Calculated properties

According to RPBE//rev-vdW-DF2, the reaction SiN(CH3)2* + H* → HN(CH3)2* + Si* on Si-terminated ZrSi2(021) (axes c < a < b) (remark: the saddle is only one stage's, and another may be higher; DFT didn't follow the whole path) has an activation energy relative to the separately adsorbed reactants of 1.97 eV.